Computed values

r²SCAN predicts that N on O's site next to interstitial H in MgO (Fm-3m) (in its lowest form at each charge) (remark: not checked against measurements) has a trap level E<sub>t</sub> − E<sub>v</sub> (+1/0) of 0.18 eV, a d(E<sub>T</sub> − E<sub>V</sub>)/dp, +1/0 level of -7 meV/GPa and a pressure coefficient of the energy separation from the (+1/0) level up to the CBM of 68 meV/GPa.

rev-vdW-DF2 predicts that the F adatom on freestanding monolayer buckled arsenene (remark: such values missed their lab check) has a trap level E<sub>t</sub> − E<sub>v</sub> (0/-1) of 0.86 eV, a trap depth E<sub>c</sub> − E<sub>t</sub> (0/-1) of 0.70 eV and an ε(0/-1) − E<sub>vac</sub> of -4.63 eV.

rev-vdW-DF2 gives an adatom of O on free-standing monolayer WS2 (2H) under 2% biaxial compression (remark: such values missed their lab check) a trap level E<sub>t</sub> − E<sub>v</sub> (0/-1) of 2.15 eV, a trap depth E<sub>c</sub> − E<sub>t</sub> (0/-1) of -0.28 eV and an ε(0/-1) − E<sub>vac</sub> of -3.69 eV.

r²SCAN with HSE06 band edges gives Pd on Si's site in 4H-SiC (P63mc) (on the 2b site with 4 C neighbours at a mean 1.89 Å) (remark: less sure for a partly filled d or f shell; the host's gap may be too narrow) a trap level E<sub>t</sub> − E<sub>v</sub> (-1/-2) of 2.75 eV and a trap depth E<sub>c</sub> − E<sub>t</sub> (-1/-2) of 0.39 eV.

rev-vdW-DF2 predicts that Sb_ads on free-standing monolayer penta-PdSe<sub>2</sub> (remark: such values missed their lab check) has a trap level E<sub>t</sub> − E<sub>v</sub> (+1/0) of 0.20 eV, a trap depth E<sub>c</sub> − E<sub>t</sub> (+1/0) of 1.19 eV, an ε(+1/0) − E<sub>vac</sub> of -5.39 eV, a trap level E<sub>t</sub> − E<sub>v</sub> (0/-1) of 1.18 eV, a trap depth E<sub>c</sub> − E<sub>t</sub> (0/-1) of 0.21 eV and an ε(0/-1) − E<sub>vac</sub> of -4.42 eV.

r²SCAN with HSE06 band edges predicts that the point defect Co<sub>i</sub> in zinc-blende ZnSe (F-43m, no. 216) (remark: a lower state may be missing; less sure for a partly filled d or f shell; the host's gap may be too narrow) has a trap level E<sub>t</sub> − E<sub>v</sub> (+2/+1) of 0.42 eV and a trap depth E<sub>c</sub> − E<sub>t</sub> (+2/+1) of 2.00 eV.

r²SCAN predicts that the point defect B<sub>Al</sub> in wurtzite AlN (P6<sub>3</sub>mc, no. 186) (net spin 1 μB at charge +1 and 0 μB at charge 0) (remark: this method missed its lab check) has a trap level E<sub>t</sub> − E<sub>v</sub> (+1/0) of 0.07 eV and a trap depth E<sub>c</sub> − E<sub>t</sub> (+1/0) of 4.83 eV.

HSE gives S-site substitutional O<sub>2</sub> in a single layer of GaS in vacuum (remark: such values missed their lab check) a trap level E<sub>t</sub> − E<sub>v</sub> (0/-1) of 3.42 eV, a trap depth E<sub>c</sub> − E<sub>t</sub> (0/-1) of -0.18 eV and an ε(0/-1) − E<sub>vac</sub> of -3.36 eV.